Simulation summary

Task: estimate the DFT-HSE06 result for MnW2Co3Pt3Ni3 in P-1 (remark: doubtful).
Answer: ΔE_mix vs. Pmmm MnCoPtNi and Pmmm WCoPtNi -182.7 meV/atom